Formula	Space group	Case	Functional	Result
niobium diarsenide (NbAs2)	C2/m	Zr on the Nb site (ZrNb), sublattice concentration 1/16	hybrid DFT (HSE06)	calculated occupied-unoccupied gap 0.000 eV
ordered Hf0.6Zr0.4S0.4Se1.6	-	two-dimensional crystal	revTPSS	E_vac − E_CBM 5.08 eV